DFT results

WC+SOC run on Nb2AsP (Imm2) (remark: doubtful) finished: D(E) averaged from about 0.2 eV below to about 0.2 eV above EF = 0.172 states/eV per atom, average vF = 3.079 10⁵ m/s
r2SCAN run on (11-20)-oriented rhombohedral Ti4C3N surface (R-3m, no. 166), film 4.5 angstroms in thickness finished: D(E) averaged from about 0.2 eV below to about 0.2 eV above EF = 0.450 states/eV per atom
PBEsol run on calcium monosilicide (CaSi), (001) film, thickness ~10 Å, Sr replacing the outermost Ca atoms (remark: doubtful) finished: D(E) averaged from about 0.2 eV below to about 0.2 eV above EF = 0.252 states/eV per atom
PBE+D3(BJ) run on orthorhombic SnGe (Pmma, no. 51) (remark: doubtful) finished: D(E) averaged from about 0.2 eV below to about 0.2 eV above EF = 0.098 states/eV per atom
PBE+D3(BJ) run on monoclinic HfVSe4 (C2/m, no. 12), sheet, 2 ML finished: D(E) averaged from about 0.2 eV below to about 0.2 eV above EF = 0.445 states/eV per atom, degree of spin polarisation around EF = 75.60 %, largest single-site spin moment (m_max) = 1.215 μ_B
PBE run on (11-20)-oriented hexagonal Mo3CrN4 surface (P-6m2, no. 187), film 4.2 angstroms in thickness (remark: doubtful) finished: D(E) averaged from about 0.2 eV below to about 0.2 eV above EF = 0.489 states/eV per atom
optB88-vdW run on (110)-oriented B2 rhodium aluminide surface, film 10.6 angstroms in thickness finished: D(E) averaged from about 0.2 eV below to about 0.2 eV above EF = 0.373 states/eV per atom
PBE run on (110)-oriented tetragonal TaRu2Al surface (P4/mmm, no. 123), film 8.8 angstroms in thickness finished: D(E) averaged from about 0.2 eV below to about 0.2 eV above EF = 0.591 states/eV per atom
PBE run on (11-20)-oriented rhombohedral VNiF surface (R3m, no. 160), film 6.6 angstroms in thickness finished: D(E) averaged from about 0.2 eV below to about 0.2 eV above EF = 0.977 states/eV per atom
PBE run on (110)-oriented tetragonal WGeSi surface (I4mm, no. 107), film 6.9 angstroms in thickness finished: D(E) averaged from about 0.2 eV below to about 0.2 eV above EF = 0.666 states/eV per atom
LDA run on trigonal PtSTe (P3m1, no. 156), sheet, 4 ML finished: D(E) averaged from about 0.2 eV below to about 0.2 eV above EF = 0.291 states/eV per atom
PBEsol run on (111)-oriented CaF2-type cobalt disilicide surface, film 18.6 angstroms in thickness finished: D(E) averaged from about 0.2 eV below to about 0.2 eV above EF = 0.493 states/eV per atom